Simulation summary

[DFT-r2SCAN] La₃Fe₇B₂ (lanthanum iron boride) in R-3m: electrons per atom (filled shells, La 5d) = 2.6, band centre from the Fermi level (filled shells, La 5d) = -2.25 eV, electrons per atom (filled shells, La 4f) = 0.2, band centre from the Fermi level (filled shells, La 4f) = -1.62 eV, electrons per atom (filled shells, Fe 3d) = 6.7, band centre from the Fermi level (filled shells, Fe 3d) = -2.54 eV